With transition-state theory on optB88-vdW//r²SCAN+rVV10, we obtain for the reaction [C4H9S]* + GaMe3 → Me* + [C4H9S]GaMe2 (GaMe3 = trimethylgallium) at a full inhibitor layer of butanethiol (bound by BuSH + OH* → C4H9S* + H2O; 3.3 per nm²) on amorphous HfO2 with 6.7 OH per nm² (1.19 nm² cell, gas at 10 Pa) (remark: not checked against measurements; from a constrained structure, not a true saddle; one patch of a glass that a learned potential made; the products lie above the transition state; with estimated vibrations) a log10[k(250 °C)/s⁻¹] for the adsorbed precursor state reacting of 1.2.